{"formula": "zirconium(IV) carbide", "sg": "Fm-3m, No. 225", "case": "Pt in solid solution, Δμi ≤ 0 and vacancy E_f ≥ 0 as the only bounds on the rich limits, no limits from other compounds", "xc": "optB86b-vdW on r2SCAN geometries", "remark": "the same calculation in r2SCAN missed its lab check", "equilibrium Ea for C-vacancy-assisted diffusion from the ground-state site, Zr-rich [eV]": 3.22, "equilibrium Ea for C-vacancy-assisted diffusion from the ground-state site, C-rich [eV]": 4.76}
{"formula": "HfC", "sg": "Fm-3m", "case": "dissolved Ga, rich limits set by the pure elements or spontaneous vacancies, ignoring other compounds", "xc": "PBEsol on r2SCAN geometries", "remark": "the same calculation in r2SCAN missed its lab check", "equilibrium Ea for C-vacancy-assisted diffusion from the ground-state site, Hf-rich [eV]": 3.12, "equilibrium Ea for C-vacancy-assisted diffusion from the ground-state site, C-rich [eV]": 4.34}